Formula & Space group & Functional & Log moment slope with log volume & Hydrostatic bulk modulus [GPa] \\
\hline
V$_{2}$TaSe$_{6}$ & C2/m & r²SCAN+rVV10 & 0.39 & 31.9 \\
Cr$_{4}$GeSe$_{8}$ & R-3m & DFT-r2SCAN & 0.33 & 41.2 \\
AlIrCoTi & F-43m & DFT-r2SCAN & 1.19 & 209 \\
VPt9Ga2 & P4/mmm & DFT-r2SCAN & 1.92 & 243 \\